At the r2SCAN+rVV10 level, AlLiFr$_2$As$_2$ [Ibam, #72] shows an E$_f$ of -0.8 eV/atom.